Calculated properties

With DFT (r2SCAN), we obtain for PtY4Ge8 (space group Pmm2) a resistivity × MFP, worst axis of 62.6 ×10⁻¹⁶ Ω m². Calculations on Nb2CrPt9 (space group P4/mmm) with DFT (r2SCAN) yield a resistivity × MFP, worst axis of 47.1 ×10⁻¹⁶ Ω m² and a spin polarization of the current of 31 %. With DFT (r2SCAN), we obtain for AuAg8Mg2 (space group C2/m) a resistivity × MFP, worst axis of 11.6 ×10⁻¹⁶ Ω m². Calculations on LaRh2Bi (space group R-3m) with DFT (r2SCAN) yield a resistivity × MFP, worst axis of 32.5 ×10⁻¹⁶ Ω m². With DFT (r2SCAN), we obtain for Sn (space group I4/m) a resistivity × MFP, worst axis of 10.3 ×10⁻¹⁶ Ω m². With DFT (r2SCAN), we obtain for Ca5Ba7 (space group C2/m) a resistivity × MFP, worst axis of 72.1 ×10⁻¹⁶ Ω m² and a spin polarization of the current of -14 %. With DFT (r2SCAN), we obtain for Zn3Sc2Ge (space group Pmm2) a resistivity × MFP, worst axis of 20.1 ×10⁻¹⁶ Ω m² and a spin polarization of the current of -3 %. With DFT (r2SCAN), we obtain for OsBa2RbO6 (space group P21/c) a resistivity × MFP, worst axis of 197 ×10⁻¹⁶ Ω m² and a spin polarization of the current of 100 %. Calculations on Zn3Ni4Ti2 (space group C2/m) with DFT (r2SCAN) yield a resistivity × MFP, worst axis of 39.6 ×10⁻¹⁶ Ω m². With DFT (r2SCAN), we obtain for Pd4Ge (space group P-1) a resistivity × MFP, worst axis of 12.3 ×10⁻¹⁶ Ω m². Calculations on Sn2FeLa6 (space group P-62m) with DFT (r2SCAN) yield a resistivity × MFP, worst axis of 77.3 ×10⁻¹⁶ Ω m². With DFT (r2SCAN), we obtain for Y2AsS (space group R-3m) a resistivity × MFP, worst axis of 18.3 ×10⁻¹⁶ Ω m². With DFT (r2SCAN), we obtain for TaN (space group P-62m) a resistivity × MFP, worst axis of 39.5 ×10⁻¹⁶ Ω m². Calculations on Co15Fe2Y2 (space group R-3m) with DFT (r2SCAN) yield a resistivity × MFP, worst axis of 18.0 ×10⁻¹⁶ Ω m² and a spin polarization of the current of 80 %. Calculations on ZnCu8Sc3 (space group R3m) with DFT (r2SCAN) yield a resistivity × MFP, worst axis of 14.4 ×10⁻¹⁶ Ω m². With DFT (r2SCAN), we obtain for InCu3 (space group Pmmn) a resistivity × MFP, worst axis of 9.02 ×10⁻¹⁶ Ω m².